| crystal | system | method | remark | result |
|---|---|---|---|---|
| amorphous Ga-Zn-O with Ga:Zn = 1:2 | Ga atom (bonded to 4 O; 3.89 Å from the defect) at interstitial H (charge -1; as H on metal; nearest metals Zn at 1.6 Å, Zn at 1.7 Å, Zn at 2.9 Å, Ga at 3.0 Å and Zn at 3.2 Å) | LAK on r2SCAN geometries | such values missed their lab check; a learned potential made the glass; usually not the lowest form at this charge | ⁷¹Ga QCC (C_Q) -9.8 MHz |
| amorphous InGaZnO₄ cooled from the melt at 270 K/ps | Ga atom (bonded to 4 O; 3.00 Å from the defect) at an O vacancy (charge +2; the missing O was bonded to 1 Ga and 2 Zn; nearest metals Ga at 2.0 Å, Ga at 3.0 Å, Zn at 3.0 Å, Zn at 3.0 Å and Ga at 3.1 Å) | r²SCAN | such values missed their lab check; a learned potential made the glass; includes a lasting rearrangement of the glass | ⁷¹Ga QCC (C_Q) 16.6 MHz; η (EFG) 0.25 |